Simulation summary

* Ba9Y2Si6O24 (R-3): r2SCAN Bader volume averaged over Ba sites 24.1 Å^3, Bader volume averaged over Y sites 11.8 Å^3, Bader volume averaged over Si sites 2.8 Å^3, Bader volume averaged over O sites 16.2 Å^3
* Cs2HPO4·2H2O (P21/c): r2SCAN Bader volume averaged over Cs sites 35.1 Å^3, Bader volume averaged over H sites 1.7 Å^3, Bader volume averaged over P sites 3.0 Å^3, Bader volume averaged over O sites 18.1 Å^3
* Ru2ZnSn intermetallic (Fm-3m): r2SCAN Bader volume averaged over Ru sites 16.9 Å^3, Bader volume averaged over Zn sites 11.0 Å^3, Bader volume averaged over Sn sites 14.8 Å^3
* AgAlTeS (Cc): r2SCAN+rVV10 Bader volume averaged over Ag sites 23.0 Å^3, Bader volume averaged over Al sites 6.5 Å^3, Bader volume averaged over Te sites 41.4 Å^3, Bader volume averaged over S sites 29.9 Å^3
* MnOF2 (C2/m): r2SCAN+U+rVV10 Bader volume averaged over Mn sites 10.7 Å^3, Bader volume averaged over O sites 15.6 Å^3, Bader volume averaged over F sites 15.2 Å^3
* ScZr2Zn intermetallic (I4/mmm): r2SCAN Bader volume averaged over Sc sites 12.7 Å^3, Bader volume averaged over Zr sites 24.1 Å^3, Bader volume averaged over Zn sites 23.1 Å^3
* Rh14IrCu intermetallic (Amm2): r2SCAN Bader volume averaged over Rh sites 13.8 Å^3, Bader volume averaged over Ir sites 15.6 Å^3, Bader volume averaged over Cu sites 10.2 Å^3
* Y8P3Te3Se (R-3m): r2SCAN+rVV10 Bader volume averaged over Y sites 18.8 Å^3, Bader volume averaged over P sites 32.1 Å^3, Bader volume averaged over Te sites 40.2 Å^3, Bader volume averaged over Se sites 31.6 Å^3